{"formula": "(1 1 -1)-oriented Pd3Mo2 surface", "sg": "#12", "xc": "DFT (r2SCAN)", "surface energy [J/m²]": 1.97}
{"formula": "Ir3Si2", "sg": "P-3m1", "case": "interstitial Cl", "xc": "DFT (r2SCAN)", "remark": "with the framework broken", "binding energy of one added Cl atom [eV]": -5.28}